Simulation summary

* amorphous In-Ga-Zn oxide (In:Ga:Zn = 2:3:1), O atom (bonded to 1 In, 2 Ga and 1 Zn; 2.75 Å from the defect) at an O vacancy with one H 2.9 Å away (charge -1; as H on metal; the missing O was bonded to 1 In and 2 Ga; the metals nearest to the vacant site are Ga at 1.4 Å, Ga at 1.6 Å, In at 2.2 Å, Ga at 2.8 Å and Ga at 3.5 Å): r2SCAN (remark: not checked against measurements; a learned potential made the glass; metals trap two of the electrons, and in HSE06 such forms are almost never as stable as charge +1; without the cell's charged background, about 0.2 eV higher per unit of positive charge; with the core hole its sign may differ) initial-state O 1s binding energy relative to the average for oxygen in the defect-free film 0.32 eV, change in the atom's initial-state O 1s binding energy on introducing the defect -0.09 eV